Computed values

Formula & Functional & Remark & Activation barrier from the adsorbed reactant [eV] \\
\hline
dissociation of adsorbed CNH into adsorbed CN and H on Mo(111) & r2SCAN+rVV10//rev-vdW-DF2 & the same calculation in rev-vdW-DF2 missed its lab check & 0.88 \\
the reaction CCHCHC(C)O* → CCHCHCC* + O* on Rh(211) & RPBE//rev-vdW-DF2 & - & 1.49 \\